Cs2K3NaI6 (space group Cm); r²SCAN; mean distance from K to its 6 nearest neighbours 3.551 Å; mean distance from Na to its 6 nearest neighbours 3.377 Å
potassium rubidium silver oxide KRbAg2O4 (space group Amm2, orthorhombic); r²SCAN; mean distance from K to its 6 nearest neighbours 2.830 Å